Simulation summary

Within r²SCAN, the Si dangling bond with one Ge, one O and one Si neighbour near the interface of HfO2/SiO2 on (001)-oriented Si0.5Ge0.5 strained to Si (0.7 Å into the Si0.5Ge0.5 from interface 1, the upper (001) face of Si0.5Ge0.5 against SiO2, total charge +1, reaction: Si-H → bare Si + H in a nearby bond) (remark: one path at one site in one model; the same calculation in HSE06 missed its lab check) is found to have a relative energy of the transition state, referenced to the neutral passivated site and a Si0.5Ge0.5 VBM hole of 3.09 eV and a FS energy w.r.t. neutral passivated site + h⁺ at E_VBM(Si0.5Ge0.5) of 2.30 eV.